First-principles data

- clean Ge(001)-2×1, reaction BH3(g) → BH2* + H* (dissociative adsorption; BH2 goes to the B atom and H to the Ge atom) at the two atoms of one dimer (bare Ge and bare B), 2.56 nm² cell: r2SCAN+rVV10 (remark: this method missed its lab check on barriers; a higher saddle may lie on the way; a lower path may exist; the saddle covers only a later part of the step; the saddle covers only part of the step) activation energy of the reverse reaction 0.13 eV
- O vacancy in the near-interface region of SiO2 on strained Si0.75Ge0.25(001) (matched to Si), 5.7 Å into the amorphous SiO2 from interface 1, total charge 0, reaction: Si-Si + HCl → Si-Cl + H-Si: r2SCAN (remark: one path at one site in one model; an end point may not be fully relaxed; may include a change elsewhere in the stack; more than one step, with one saddle converged; not checked against measurements) reverse reaction barrier 2.67 eV
- clean (2×2)-reconstructed InAs(111)B surface, reaction SiH4(g) → SiH3* + H* (dissociative adsorption) at two atoms of one trimer (bare As and bare As), 1.92 nm² cell: rev-vdW-DF2//r2SCAN+rVV10 (remark: r2SCAN+rVV10 missed its lab check on barriers; other bonds change too) activation energy of the reverse reaction 0.55 eV
- Ge(110), with one H on each top Ge atom, etch step (*Ge)(*GeH)2Ge• + BCl3(g) → (*Ge)(*GeH)2GeCl + BCl2(g) (the dangling bond taking Cl from BCl3), 1.36 nm² cell: HSE06-D3(BJ)//r2SCAN+rVV10 with a ωB97M-V cluster correction (remark: r2SCAN+rVV10 missed its lab check on barriers; semilocal DFT tends to lower or remove radicals' barriers; the product is barely a minimum) energy barrier for the back reaction from the adsorbed product complex 0.04 eV
- Si0.5Ge0.5(100)-(2×1), with one F on each dimer atom, etch step (*Ge)(*Si)(*SiF)GeF + F(g) → (*Ge)(*Si)GeF2 + *SiF• (F• breaking the Ge-Si dimer bond, from the Ge side), at a site where one Ge atom starts bonded to F at 1.74, Si at 2.40, Si at 2.47, Ge at 2.44 Å, 1.22 nm² cell: rev-vdW-DF2//r2SCAN+rVV10 (remark: r2SCAN+rVV10 missed its lab check on barriers; a barrierless path may exist; a lower path may exist; any barrier to the etchant's arrival is left out; its electronic state is in doubt; one random arrangement of the alloy; semilocal DFT tends to lower or remove radicals' barriers; the saddle covers only a later part of the step; the saddle covers only part of the step) activation energy of the reverse reaction 0.31 eV
- fluorine-covered rutile TiO2(110) slab with 5.2 atop and 5.2 bridge-site F atoms per nm², etch step *TiF + *O + HF(g) + H2O(g) → *TiF-F + *O-H + H2O(g) (HF splitting its H-F bond over TiF and O, with H2O as the proton's relay), 1.15 nm² cell: r2SCAN+rVV10 (remark: not checked against measurements; a higher saddle may lie on the way; sensitive to the slab's thickness; the product is barely a minimum; the saddle covers only a later part of the step; the saddle covers only part of the step; the surface is metastable, as it has a lower form) energy barrier of the back reaction from the adsorbed products 0.01 eV
- In DB (neighbors: 2 P, 1 O) near the HfO2/InP(001) interface (In-terminated InP), 0.9 Å into the InP from interface 2, the lower cation-terminated (001) face of InP against HfO2, total charge 0, reaction: In-H → bare In + H in a nearby bond: RPBE (remark: one path at one site in one model; the bonds that change differ from those named; the products have a lower arrangement; not checked against measurements) reverse reaction barrier 0.86 eV, energy of reaction (final minus initial state) 0.69 eV
- Ge dangling bond with mixed back-bonding (two Si, one Ge) near SiO2-covered relaxed Si0.5Ge0.5(001), 1.4 Å into the Si0.5Ge0.5 from interface 1, total charge +1, reaction: Ge-H + H on an anion → bare Ge + H2: HISS (remark: one path at one site in one model; the same calculation in HSE06 missed its lab check) reverse reaction barrier 0.42 eV